DFT results

With rev-vdW-DF2//r2SCAN+rVV10, we obtain for the etch step (*N)2(*NH)SiF + HF(g) → (*N)2SiF2···*NH2 (HF adding across the Si-N back bond (to *NH); biaxially strained by -2%) on β-Si3N4(0001) with 6.0 NH2 and 6.0 NH per nm² (1.44 nm² cell) (remark: not checked against measurements) an adsorption energy of the pre-reaction complex (negative if exothermic) of -0.47 eV and a product energy minus the sum of the isolated reactant energies of 0.22 eV.

Calculations on a free-standing (111) film of 5 cation layers cut from cubic P-43m HfO2 (at +3% biaxial strain, bare, held to its symmetry) with r2SCAN+rVV10 (remark: not checked against measurements; keeps its phase only while its symmetry is held; the k-mesh can miss a band edge) yield an ionization energy at the positive polar face of 6.68 eV, an ionization potential of the negatively polarized surface of 6.63 eV, an EA (positive polar face) of 2.47 eV, an EA of the negatively polarized surface of 2.42 eV and a theoretical VBM–CBM gap (counting any surface states) of 4.21 eV.